Computed values

Within HSE06@PBE, α-sodium disulfide (P = 2 GPa) is found to have a computed lowest direct bandgap of 2.838 eV. Within HSE06@PBE, In3GaTeSe3 [P3m1] is found to have a computed lowest direct bandgap of 0.839 eV. Experimentally, LiI (Fm-3m) at ambient pressure has an electronic permittivity of 3.8 and a refractive index of 1.96 (298 K, Eu-activated). Within DFT (PBE), LiI [Fm-3m] (at 1 GPa) is found to have an average high-frequency dielectric constant of 4.253, an isotropically averaged refractive index n(λ → ∞) of 2.062 and a birefringence Δn (n_e − n_o) of 0.000. Within DFT (PBEsol), bismuth (Bi) [P63/mmc] (remark: doubtful: it includes the strain energy of another functional's geometry) is found to have a relative total energy (R-3m phase taken as zero) of 82.51 meV atom⁻¹.